DFT results

## La$_{2}$GeSe in P4/mmm
r2SCAN+rVV10 results
Im ε$_{inter}$ at ħω = 0.5 eV: 25
Im ε$_{inter}$ at ħω = 0.75 eV: 24
Im ε$_{inter}$ at ħω = 1 eV: 20
Im ε$_{inter}$ at ħω = 1.25 eV: 13
Im ε$_{inter}$ at ħω = 1.5 eV: 10
Im ε$_{inter}$ at ħω = 2 eV: 7.6

## TiVWIr in F$\bar{4}$3m
r²SCAN results
N(E$_{F}$): 0.21 per eV per atom

## Sr$_{2}$ZnReO$_{6}$ in P2$_{1}$/c
r²SCAN results
Zn quadrupolar coupling magnitude: 6.90 MHz
max. NQR freq. (Zn): 1.98 MHz
V$_{zz}$(Re): 13.7 ×10²¹ V/m²
quadrupole asymmetry parameter for rhenium: 0.32
Re quadrupolar coupling magnitude: 645 MHz
max. NQR freq. (Re): 190 MHz

## Au$_{4}$SiP$_{8}$ in I4$_{1}$/a
HSE results
calculated band gap: 1.23 eV

## Mg5Al9 in R-3m
r²SCAN results
Al–Al nearest-neighbor distance: 2.63 Å
minimum magnesium–aluminum bond distance d$_{min}$: 2.74 Å
Mg–Mg nearest-neighbor distance: 3.07 Å

## MgScSe2 in P-3m1
r²SCAN results
unscreened Drude ħω_p: 3.13 eV
smallest principal value of unscreened ħω_p: 0.43 eV
ħω of the lowest plasmon: 1.73 eV
optical transparency window width ΔE above the plasmon: 0.07 eV
α$_{s}$ (opaque sample): 59 %
daylight transmittance of a 10 nm film: 90 %

## Ti2Ta3B6 in Cmmm
r²SCAN results
PDOS(E$_{F}$) of titanium 3d orbitals per eV per atom of Ti: 0.46
PDOS(E$_{F}$) of tantalum 5d orbitals per eV per atom of Ta: 0.33
PDOS(E$_{F}$) of boron 2p orbitals per eV per atom of B: 0.048

## C$_{13}$H$_{14}$O$_{6}$ in P$\bar{1}$
r2SCAN+rVV10 results
mean Bader basin volume V$_{Bader}$ of C: 8.5 Å³
mean Bader basin volume V$_{Bader}$ of H: 6.2 Å³
mean Bader basin volume V$_{Bader}$ of O: 15.7 Å³

## BaS$_{4}$O$_{13}$ in C2/c
r²SCAN results
single-crystal elastic constant C11: 34.1 GPa
single-crystal elastic constant C12: 10.8 GPa
single-crystal elastic constant C13: 21.8 GPa
single-crystal elastic constant C22: 30.3 GPa
single-crystal elastic constant C23: 21.0 GPa
single-crystal elastic constant C33: 42.4 GPa

## CaAg$_{6}$Ga$_{6}$ in Immm
r²SCAN results
Im ε$_{inter}$ at ħω = 3 eV: 9.7
Im ε$_{inter}$ at ħω = 5 eV: 4.0

## HfPd$_{5}$Zn$_{4}$ in P4/mmm
r²SCAN results
450 nm reflectance: 47 %
550 nm reflectance: 54 %
633 nm reflectance: 65 %
650 nm reflectance: 67 %

## K$_{3}$Li$_{2}$ZnF$_{8}$ in C2/m
r²SCAN results
electron effective mass m$_{n}$* (density of states): 16 m_e
effective DOS N$_{c}$ (T = 300 K): 1.5e+21 per cm³
CB1–CB2 separation within the CBM spin channel: 0.00 eV
m*$_{DOS}$,h: 27 m_e
effective density of states for holes at T = 300 K: 3.5e+21 per cm³
separation of the two highest valence bands in the VBM spin channel: 0.00 eV